| Crystal | Symmetry | System | Method | Remark | E$_{form}$ [eV] |
|---|---|---|---|---|---|
| Au1 Pt3 | Pmmm, orthorhombic | neutral missing Pt atom (VPt) (next to 4 Au and 8 Pt), 32-atom cell, Pt-rich | GGA-PBEsol | - | 0.92 |
| TiNbCAs | P-3m1 | neutral C-on-As antisite, 32-atom cell, from the pure elements | HSE06 | doubtful: it includes the strain energy of another functional's geometry | 3.02 |
| double perovskite LiLa$_2$SbO$_6$ | - | neutral missing Li atom (VLi), 40-atom cell, from the pure elements | GGA-PBEsol | - | 5.24 |
| Al5 Ga2 In1 N8 | Pmm2, orthorhombic | neutral missing Al atom (VAl) (site 3 of 4), 32-atom cell, from the pure elements | HSE06 | doubtful: it includes the strain energy of another functional's geometry | 8.31 |
| Co1 Cr1 Hf1 | Amm2, orthorhombic | neutral missing Hf atom (VHf) (next to 5 Co, 7 Cr and 4 Hf), 36-atom cell, from the pure elements | HSE06 | doubtful: it includes the strain energy of another functional's geometry | 3.44 |
| Ag1 Pt3 | P$\bar{6}$m2, hexagonal | neutral missing Pt atom (VPt) (next to 3 Ag and 9 Pt), 36-atom cell, Pt-rich | r²SCAN+rVV10 | doubtful: it includes the strain energy of another functional's geometry | 1.62 |
| Ba1 Ca4 Te5 | C2/m, monoclinic | neutral missing Ca atom (VCa) (site 2 of 2), 30-atom cell, from the pure elements | r²SCAN | doubtful | 6.01 |
| Ga1 In7 Te8 | C2, monoclinic | neutral missing Te atom (VTe) (site 4 of 4), 32-atom cell, from the pure elements | HSE06 | doubtful: it includes the strain energy of another functional's geometry | 1.53 |
| Al1 Pd2 Sr1 | P6$_3$/mmc, hexagonal | neutral antisite Pd on the Al sublattice (PdAl), 32-atom cell, from the pure elements | PET-OMAD-S (machine-learned potential) | - | 1.10 |
| As1 In4 N3 | P3m1, trigonal | neutral missing In atom (VIn) (site 2 of 4), 32-atom cell, from the pure elements | PET-OMat-S (machine-learned potential) | - | 3.31 |
| Br6 Cd1 Cs1 Y1 | P312, trigonal | neutral interstitial Br (Br$_\text{i}$), 27-atom cell, from the pure elements | GGA-PBEsol | - | 0.46 |
| Al4 As3 N1 | C2, monoclinic | neutral missing As atom (VAs) (site 2 of 2), 48-atom cell, from the pure elements | HSE06 | doubtful: it includes the strain energy of another functional's geometry | 1.67 |
| Al4 Pd1 Pt3 Sr2 | P$\bar{4}$m2, tetragonal | neutral antisite Pt on the Al sublattice (PtAl) (site 2 of 3), 30-atom cell, from the pure elements | vdW-DF2 | doubtful: it includes the strain energy of another functional's geometry | 0.40 |
| Ge1 Pt7 | Fm$\bar{3}$m, cubic | neutral missing Pt atom (VPt) (next to 12 Pt), 32-atom cell, Pt-rich | rev-vdW-DF2 | - | 1.29 |
| C4 Ga1 V8 | P$\bar{1}$, triclinic | neutral missing C atom (Va$_\text{C}$) (site 1 of 2), 26-atom cell, from the pure elements | r²SCAN+D3(BJ)-ATM | doubtful: it includes the strain energy of another functional's geometry | 2.59 |
| Cd7 S4 Se3 | R3m, rhombohedral | neutral missing Se atom (VSe) (site 3 of 3), 42-atom cell, from the pure elements | GAM | doubtful: it includes the strain energy of another functional's geometry | 1.16 |